- Na3BiO(OH)4·2H2O (P-1): r2SCAN with spin–orbit coupling valence-band spin splitting Δ$_v$ 0.00 meV, valence-band spin-splitting coefficient α 0.00 eV Å, conduction band spin-splitting energy 0.00 meV, conduction-band spin-splitting coefficient α 0.00 eV Å
- Ca2Ir3Ge5 (Ibam): DFT-r2SCAN DOS(E$_F$) 0.34 per eV per atom
- La-Pt-Ga compound La$_3$PtGa$_3$ (C2/m, no. 12): DFT-r2SCAN Fermi-level DOS projected onto La 5d orbitals (per eV per La atom) 0.74, Fermi-level DOS projected onto La 4f orbitals (per eV per La atom) 0.086, Fermi-level DOS projected onto Pt 5d orbitals (per eV per Pt atom) 0.22, Fermi-level DOS projected onto Ga 4s orbitals (per eV per Ga atom) 0.030, Fermi-level DOS projected onto Ga 4p orbitals (per eV per Ga atom) 0.61
- Zr-Cu-Zn-Sn compound ZrCuZnSn (Pmmm, no. 47): DFT-r2SCAN wavelength of the dip in reflectivity 670 nm, dip reflectance 45 %
- CsZnPuTe3 (Cmcm, #63): r2SCAN+rVV10 first-neighbor distance r(Zn–Te) 2.64 Å, first-neighbor distance r(Pu–Te) 3.12 Å, first-neighbor distance r(Cs–Te) 3.80 Å
- Br$_6$CuI$_2$K (P-1, no. 2): r2SCAN+rVV10 conduction-band density-of-states effective mass 3.1 m0, conduction band effective density of states N$_c$ at 300 K 1.4e+20 cm⁻³, CB1–CB2 separation 2.15 eV, effective mass (holes) 2.6 m0, m*$_{DOS}$,h 5.3 m0, effective density of states in the valence band at 300 K 3.1e+20 cm⁻³
- Sc$_2$Zr$_3$N$_4$ (scandium zirconium nitride) (P-3m1, no. 164): DFT-r2SCAN net spin moment 0.05 μ_B/atom
- Zr-In-Al compound ZrIn$_2$Al (P4/mmm, no. 123): DFT-r2SCAN V/N 20.6 A^3/atom
- C2H3ClCuN (Pnma): r2SCAN+rVV10 shifted to the HSE06 gap index of refraction for a-polarized light (589 nm) 2.07, index of refraction along b at a wavelength of 589 nm 1.71, refractive index n$_c$ at 589 nm 1.71
- tetragonal dipotassium hexachlororhenate (P4/mnc, no. 128): r2SCAN+rVV10 shifted to the HSE06 gap n$_o$(589 nm) 1.91, refractive index n$_c$ at 589 nm 1.92
- Ca-Y-Ga compound CaYGa$_3$ (Cmcm, no. 63): DFT-r2SCAN Fermi-level DOS projected onto Ca 3d orbitals (per eV per Ca atom) 0.35, Fermi-level DOS projected onto Y 4d orbitals (per eV per Y atom) 0.75, Fermi-level DOS projected onto Ga 4s orbitals (per eV per Ga atom) 0.014, Fermi-level DOS projected onto Ga 4p orbitals (per eV per Ga atom) 0.29
- Ba$_2$InGaO$_5$ (barium indium gallium oxide) (Cmc2$_1$, no. 36): DFT-r2SCAN ⟨V$_{Bader}$⟩(Ba) 22.8 Å3, ⟨V$_{Bader}$⟩(In) 12.5 Å3, ⟨V$_{Bader}$⟩(Ga) 9.2 Å3, ⟨V$_{Bader}$⟩(O) 15.2 Å3
- RhTaO$_4$ (rhodium tantalum oxide) (I4$_1$md, no. 109): GW (G0W0 from r2SCAN) calculated smallest direct band-gap energy E$_g$,dir 2.29 eV, quasiparticle weight at the valence band maximum 0.72, quasiparticle residue at the bottom of the conduction band 0.75, bandgap calculated with spin–orbit coupling (SOC) 2.23 eV, calculated SOC-corrected minimum direct gap 2.27 eV
- LiMgGaF$_6$ (lithium magnesium gallium fluoride) (P4$_2$nm, no. 102): r2SCAN shifted to the HSE06 gap direct absorption onset at α = 1 μm⁻¹ 9.12 eV, calculated absorption onset relative to the band gap 0.36 eV, direct absorption onset at α = 10 μm⁻¹ 9.58 eV, linear absorption coefficient (direct transitions, 589 nm) 0.00 per μm, ideal solar cell efficiency η (thickness L = 0.5 μm, direct absorption) 0.0 %
- La6CoRh2Pt (R3): DFT-r2SCAN imaginary part of the interband dielectric function at 3 eV 13, imaginary part of the interband dielectric function at 5 eV 6.9
- Ba2Mg3In2 (C2/m): DFT-r2SCAN net spin moment 0.05 μ_B/atom